Compound	Symmetry	Functional	Remark	Energy of mixing from GeSi3O8 and SnSi3O8 in the C2/m structure [meV/atom]
SnGeSi6O16	C2/m	PBE+D3(BJ)	doubtful: it includes the strain energy of another functional's geometry	10.72